Computed values

rVV10 predicts that C2H12Ga2N2 [No. 14] has a formation energy of -0.10 eV atom⁻¹.
r2SCAN meta-GGA predicts that the copper rhodium telluride CuRh2Te4 [No. 227] has a formation energy of -0.41 eV atom⁻¹.
DFT (PBEsol) gives the zirconium cobalt tin antimonide Zr8Co4SnSb3 [No. 8] a formation energy of -0.57 eV atom⁻¹.
SevenNet-0 (machine-learned potential) predicts that C14H14F2N2OZn [P-1] (remark: doubtful: it includes the strain energy of another functional's geometry) has a formation energy of -0.34 eV atom⁻¹.
Measurements on TiO2 (phase not stated) find a formation enthalpy of -944 kJ/mol (298 K). DFT (PBEsol) predicts that the titanium oxide TiO2 [No. 180] (initialized in the P6222 phase) has a formation energy of -2.98 eV atom⁻¹.
HSE06 hybrid DFT predicts that the Ti-Nb-Mo-Ni compound Ti2Nb2MoNi [No. 99] (remark: doubtful: it includes the strain energy of another functional's geometry) has a formation energy of -0.08 eV atom⁻¹.
DFT (PBEsol) gives ordered Cd0.5Hg1.5PbSiP4 [No. 5] a formation energy of 0.04 eV atom⁻¹.
LAK gives the barium cobalt silver nitride Ba2CoAgN [No. 123] (remark: doubtful: it includes the strain energy of another functional's geometry) a formation energy of -0.24 eV atom⁻¹.
MS-B86bl predicts that the Sc-Pd-Cu-Ga compound Sc4PdCu2Ga [No. 166] (remark: doubtful: it includes the strain energy of another functional's geometry) has a formation energy of -0.56 eV atom⁻¹.
r2SCAN meta-GGA predicts that the Nb-Ru-Sn compound Nb3Ru4Sn [No. 166] has a formation energy of -0.26 eV atom⁻¹.
SCAN gives ordered Ba0.5Sr0.5AuSF [No. 99] (remark: doubtful: it includes the strain energy of another functional's geometry) a formation energy of -2.09 eV atom⁻¹.
DFT (PBEsol) gives the Mn-Fe-Ni-Pt compound Mn3Fe9NiPt2 [No. 8] (remark: doubtful) a formation energy of 0.06 eV atom⁻¹.
HSE06 hybrid DFT gives BeNa2GeS4 [No. 82] a formation energy of -0.97 eV atom⁻¹.
DFT (PBEsol) gives the Mn-Fe-Pd compound Mn3Fe2Pd [No. 156] (remark: not the ground state; doubtful) a formation energy of 0.10 eV atom⁻¹.
HSE06+D3(BJ) predicts that ordered Hf0.5Zr0.5SnSe4 [No. 2] (remark: doubtful: it includes the strain energy of another functional's geometry) has a formation energy of -0.91 eV atom⁻¹.
r2SCAN meta-GGA gives the cadmium tin oxide CdSnO2 [No. 122] a formation energy of -1.01 eV atom⁻¹.
r²SCAN+SOC predicts that the Nb-Pt-Pd compound Nb4Pt5Pd [No. 123] has a formation energy of -0.61 eV atom⁻¹.
optB88-vdW gives the scandium aluminum nitride Sc6AlN7 [No. 139] (remark: doubtful: it includes the strain energy of another functional's geometry) a formation energy of -2.28 eV atom⁻¹.
r2SCAN meta-GGA predicts that the lead nickel oxide Pb3NiO4 [No. 167] has a formation energy of -0.94 eV atom⁻¹.
r2SCAN meta-GGA gives Na2BaMnP2O8 [No. 164] a formation energy of -2.67 eV atom⁻¹.
vdW-DF-cx gives the strontium nickel hydride Sr2NiH4 [No. 139] a formation energy of -0.49 eV atom⁻¹.
MACE-MPA-0+D3(BJ) (machine-learned potential) gives Cs3SbO4 [No. 44] a formation energy of -1.74 eV atom⁻¹.
DFT (PBEsol) predicts that Ge2ZrSnO6 [No. 6] has a formation energy of -1.97 eV atom⁻¹.
PET-OMat-S (machine-learned potential) gives Mn2FeNi2CoAl2 [No. 115] a formation energy of -0.34 eV atom⁻¹.